DFT results

Q: What does r2SCAN+rVV10 with HSE06 band edges give for C(0001) (P63/mmc)/La2O3(0001) (P-3m1) (remark: this method failed a lab check: a barrier's change between two metals on one substrate)?
A: The n-type barrier height is 3.95 eV and the p-type barrier height is 1.33 eV.

Task: estimate the r2SCAN+rVV10 with HSE06 band edges result for P63/mmc Zn(0001) on R-3c FeBO3(0001) (remark: this method failed a lab check: a barrier's change between two metals on one substrate).
Answer: n-type barrier height 0.990 eV and p-type barrier height 2.74 eV

Q: What does r2SCAN+rVV10 with HSE06 band edges give for Au(111) (Fm-3m)/Cu2SnS3(010) (Cc) (remark: this method failed a lab check: a barrier's change between two metals on one substrate)?
A: The n-type barrier height is 0.00473 eV and the p-type barrier height is 0.598 eV.

Q: What does r2SCAN+rVV10 with HSE06 band edges give for C(0001) (P63/mmc)/RbH(100) (Fm-3m) (remark: this method failed a lab check: a barrier's change between two metals on one substrate)?
A: The n-type barrier height is 3.38 eV and the p-type barrier height is 0.517 eV.